DFT results

Compound & Symmetry & System & Theory & Remark & Result & observed \\
\hline
Ge3 La1 Rh1 & I4mm & +1.5% biaxial strain in the (110) plane & PBEsol & - & electronic DOS in a window of about ±0.2 eV centered on the Fermi energy 0.319 states/eV per atom; E_strained − E_unstrained 4.837 meV atom⁻¹; average in-plane stress (tensile positive) 2.715 GPa & - \\
Ge1 Ni1 Pt1 Si1 & Pm & +2.4% biaxial strain in the (001) plane & PBEsol & - & electronic DOS in a window of about ±0.2 eV centered on the Fermi energy 0.337 states/eV per atom & - \\
Cu1 Nb1 & R3̄m & - & PBE & - & electronic DOS in a window of about ±0.2 eV centered on the Fermi energy 0.900 states/eV per atom; ⟨vF⟩ 5.215 10⁵ m/s & - \\
TaNb2P3 & Immm & - & PBE & - & electronic DOS in a window of about ±0.2 eV centered on the Fermi energy 0.681 states/eV per atom & - \\
CoPtSi4 & P4/mmm & on the lattice of CoNiSi4 & LDA & - & electronic DOS in a window of about ±0.2 eV centered on the Fermi energy 0.183 states/eV per atom & - \\
TiS₂ (titanium disulfide) & P3̄m1 & +2.4% biaxial strain in the (0001) plane & GFN1-xTB (tight binding) & doubtful: it relaxed to a cell whose proportions differ from the given one's by over 8% & electronic DOS in a window of about ±0.2 eV centered on the Fermi energy 0.449 states/eV per atom; ⟨vF⟩ 0.976 10⁵ m/s; E_strained − E_unstrained 7.873 meV atom⁻¹; average in-plane stress (tensile positive) 2.746 GPa & - \\
Rh2 Ti1 W1 & P4/mmm & - & LDA & - & electronic DOS in a window of about ±0.2 eV centered on the Fermi energy 0.890 states/eV per atom; ⟨vF⟩ 3.897 10⁵ m/s & - \\
Mn1 Si2 W1 & Amm2 & - & revPBE & - & electronic DOS in a window of about ±0.2 eV centered on the Fermi energy 0.662 states/eV per atom; ⟨vF⟩ 2.576 10⁵ m/s & - \\
Ge1 In1 Sb1 Te4 & I4̄m2 & at 2 GPa & PBE & - & electronic DOS in a window of about ±0.2 eV centered on the Fermi energy 0.365 states/eV per atom & - \\
MnP-type PtGe & Pnma & +1% uniaxial strain along [010] & PBE & - & electronic DOS in a window of about ±0.2 eV centered on the Fermi energy 0.276 states/eV per atom; E_strained − E_unstrained 0.683 meV atom⁻¹; σ (uniaxial, tension positive) 1.062 GPa & - \\
BiFeO₃ (bismuth ferrite) & R3c & - & WC & not the ground state & electronic DOS in a window of about ±0.2 eV centered on the Fermi energy 0.606 states/eV per atom; spin polarization near the Fermi level -64.23 %; largest local magnetic moment (spin contribution) 2.731 μB & ordered moment 3.8 μB (for Fe, approximate) \\
Bi1 O6 Pb2 Ta1 & P4/mmm & at 3 GPa & r2SCAN & - & electronic DOS in a window of about ±0.2 eV centered on the Fermi energy 0.176 states/eV per atom & - \\